{"compound": "amorphous GeSe2 with one added Mo atom", "system": "in charge state 0, mean value across supercells", "method": "r²SCAN", "remark": "not checked against measurements; a learned potential made the glass; an electronic state is unsure; the guest binds to a flaw of the glass in some cells; a lower path may be missing; a saddle is unconfirmed", "diffusion barrier for 10 Å of travel starting at the global-minimum site [eV]": 3.38}
{"compound": "tricarbonyl(1,3-cyclohexadiene)ruthenium adsorbed on bare Ru(0001)", "system": "coverage 0.99 per nm², intact", "method": "r2SCAN+rVV10", "remark": "at best metastable, as a reacted form is lower in r2SCAN+rVV10", "minimum Ru–Ru bond length, adsorbate to surface [Å]": 2.76, "shortest C_ads–Ru_surf bond distance [Å]": 2.13, "shortest O_ads–Ru_surf bond distance [Å]": 2.13, "largest adsorption-induced change in C-O bond length [Å]": 0.105, "largest adsorption-induced change in Ru-C bond length [Å]": 0.082, "largest Δd(C-C) on adsorption [Å]": -0.012}